Simulation summary

At the r2SCAN+D3(BJ) level, TeSe₂ (No. 12) shows a computed min. direct gap of 0.857 eV.